Formula & System & Theory & Remark & Segregation energy from the same sort of site in bulk CuAl2 (negative if bound) (most stable site) [eV] \\
\hline
Ni substituting for Cu at the (211) twin boundary in θ-CuAl2 & 1.36 solute atoms per nm² & RPBE & not checked against measurements; may include another fault beside the boundary & -0.16 \\